According to DFT-PBEsol, tetragonal MgAlY6C2 [P4/mmm, No. 123] (1/1 SL) has an electronic DOS in a window of about ±0.4 eV centered on the Fermi energy of 0.764 states/eV per atom, a modulus of rigidity (Hill average) of 52.69 GPa, an E_Hill of 128.3 GPa, a Poisson's ratio from the Hill-averaged bulk and shear moduli of 0.218, a longitudinal wave speed c_L in a polycrystal of 5.806 km s⁻¹ and a speed of sound (shear waves, polycrystal) of 3.487 km s⁻¹. At the DFT (r2SCAN) level, LaYPt4Ga4 [P4mm] (1 + 1 superlattice) shows an electronic DOS in a window of about ±0.4 eV centered on the Fermi energy of 0.536 states/eV per atom. According to AM05, tetragonal Mn2Fe4SiGe [P4/mmm, No. 123] (1/1 SL) has an electronic DOS in a window of about ±0.4 eV centered on the Fermi energy of 0.913 states/eV per atom, a spin polarization near the Fermi level of -21.05 % and a largest on-site spin moment of 2.345 μB. According to DFT (r2SCAN), tetragonal LaCoSiP [P4/nmm, No. 129] has an electronic DOS in a window of about ±0.4 eV centered on the Fermi energy of 0.422 states/eV per atom, a spin polarization near the Fermi level of 17.45 % and a largest on-site spin moment of 0.670 μB.